Simulation summary

We ran HSE06 on germanium monosulfide (GeS) [#156] and found that its calculated VBM–CBM gap is 1.09 eV. As measured, GeS (phase not stated) has a band gap of 1.65 eV (indirect, bulk).
We ran AM05 on PtCoZnGa [#216] (remark: not the ground state) and found that its magnetic moment is 0.09 μB per atom.
When RbLiTeI6 [#149] is calculated with PBEsol+D3 (remark: doubtful: it relaxed to a cell whose proportions differ from the given one's by over 8%), the V/N is 40.7 Å³/atom.
When TaNbMn [#74] is calculated with HSE06 (remark: doubtful: it relaxed to a cell whose proportions differ from the given one's by over 8%), the average DOS within approximately ±0.2 eV of the Fermi level is 0.629 states/eV per atom, the spin polarization near the Fermi level is 40.44 % and the largest on-site spin moment is 3.473 Bohr magnetons.
We ran PBEsol on Sr3SSe2 [#71] and found that its ε(0) is 11.7.
We ran QSGW on half-Heusler TiPtGe and found that its calculated minimum direct band gap is 2.439 eV.
We ran rev-vdW-DF2 on BaPbI [#166] and found that its calculated VBM–CBM gap is 0.00 eV.
We ran WC on Y4RuZn3 [P4/mmm] and found that its calculated VBM–CBM gap is 0.00 eV.